Simulation summary

Pd5Cu2Au [Immm]
functional: r2SCAN
⟨q_Bader⟩(Pd): -0.08 e
⟨q_Bader⟩(Cu): 0.30 e
⟨q_Bader⟩(Au): -0.17 e

Al5O8 [P63mc]
functional: r2SCAN
⟨q_Bader⟩(Al): 2.59 e
⟨q_Bader⟩(O): -1.62 e

tetragonal Pt4MnLa2Si3 [P-4m2]
functional: r2SCAN
⟨q_Bader⟩(La): 1.64 e
⟨q_Bader⟩(Mn): 0.79 e
⟨q_Bader⟩(Pt): -1.49 e
⟨q_Bader⟩(Si): 0.63 e

orthorhombic In2AgLa8 [Immm]
functional: r2SCAN
⟨q_Bader⟩(La): 0.65 e
⟨q_Bader⟩(Ag): -1.74 e
⟨q_Bader⟩(In): -1.73 e

orthorhombic AlVTi2 [Cmcm]
functional: r2SCAN
⟨q_Bader⟩(Ti): 0.76 e
⟨q_Bader⟩(V): -0.28 e
⟨q_Bader⟩(Al): -1.23 e

tetragonal Pd4Ti2HfSb4 [I-42m]
functional: r2SCAN
⟨q_Bader⟩(Hf): 1.75 e
⟨q_Bader⟩(Ti): 1.49 e
⟨q_Bader⟩(Pd): -1.03 e
⟨q_Bader⟩(Sb): -0.16 e

monoclinic HfCrTe4 [P2/m]
functional: r2SCAN+rVV10
⟨q_Bader⟩(Cr): 0.98 e
⟨q_Bader⟩(Hf): 1.77 e
⟨q_Bader⟩(Te): -0.69 e

hexagonal AlIrPa [P-62m]
functional: r2SCAN
⟨q_Bader⟩(Pa): 1.57 e
⟨q_Bader⟩(Ir): -3.06 e
⟨q_Bader⟩(Al): 1.49 e

monoclinic La4PNS2 [P2/m]
functional: r2SCAN
⟨q_Bader⟩(La): 1.66 e
⟨q_Bader⟩(P): -1.83 e
⟨q_Bader⟩(N): -1.87 e
⟨q_Bader⟩(S): -1.46 e

C15H10Br2ClHgN3O [P-1]
functional: r2SCAN+rVV10
⟨q_Bader⟩(Hg): 0.75 e
⟨q_Bader⟩(C): 0.28 e
⟨q_Bader⟩(O): -1.22 e
⟨q_Bader⟩(N): -1.31 e
⟨q_Bader⟩(H): 0.13 e
⟨q_Bader⟩(Br): -0.40 e

orthorhombic AlFe2 [Pnma]
functional: r2SCAN
⟨q_Bader⟩(Fe): -0.68 e
⟨q_Bader⟩(Al): 1.37 e

B1 lithium chloride
functional: r2SCAN
⟨q_Bader⟩(Li): 0.91 e
⟨q_Bader⟩(Cl): -0.91 e

monoclinic CePbTl2S4 [P2/m]
functional: r2SCAN+rVV10
⟨q_Bader⟩(Tl): 0.61 e
⟨q_Bader⟩(Pb): 1.06 e
⟨q_Bader⟩(Ce): 1.94 e
⟨q_Bader⟩(S): -1.05 e

orthorhombic Zn5CoSc6 [Cmmm]
functional: r2SCAN
⟨q_Bader⟩(Sc): 1.45 e
⟨q_Bader⟩(Co): -1.70 e
⟨q_Bader⟩(Zn): -1.40 e

tetragonal CrPbF4 [I4/mcm]
functional: r2SCAN+U
⟨q_Bader⟩(Pb): 1.65 e
⟨q_Bader⟩(Cr): 1.57 e
⟨q_Bader⟩(F): -0.80 e

tetragonal SnNi6Ti [P4/mmm]
functional: r2SCAN
⟨q_Bader⟩(Ti): 1.46 e
⟨q_Bader⟩(Ni): -0.34 e
⟨q_Bader⟩(Sn): 0.56 e